compound, space group, case, method, remark, result
Ruddlesden-Popper barium orthostannate, I4/mmm, (001) plane strained biaxially by -1.6%, HSE06+BSE, -, 589 nm refractive index with excitonic contributions included 2.130
ordered Ba0.5Sr0.5S0.25Se0.75, Pmmm, -, HSE06, doubtful: it includes the strain energy of another functional's geometry, "E_mix (ref. Ba4SSe3 and Sr4SSe3, both Pmmm) 24.75 meV/atom"